{"compound": "elemental silicon (Si)", "space_group": "Fd-3m, No. 227", "system": "primary Si recoil, bonded to 4 Si, 144-atom cell at 0 K, kicked about 3° off [311], 32° from pointing at a bonded neighbour, on a line that passes 1.2 Å from the Si atom 2.0 Å ahead, one trajectory after a recoil of 11.9 eV", "method": "r2SCAN molecular dynamics", "remark": "from the last frame, without relaxing", "total number of atoms left in interstitial, off-lattice or antisite positions": 1, "like-atom replacement count": 0.00, "final displacement of the primary knock-on atom [Å]": 2.0}